DFT results

At the DFT-PBE level, YNi2B2C (I4/mmm) (-1% uniaxial strain along [001]) shows an average strain perpendicular to the loading direction of 0.334 %.
At the vdW-DF level, MgZnSn2O6 (Pm) shows an electron effective mass of 0.18 m_e.
According to DFT-PBEsol, AuNiSn2 (P3m1) has a DOS near EF (about ±0.4 eV) of 0.406 states/eV per atom.
At the DFT-PBE level, rutile TiO2 (P42/mnm) (-1.6% uniaxial strain along [001]) shows an average strain perpendicular to the loading direction of 0.546 %.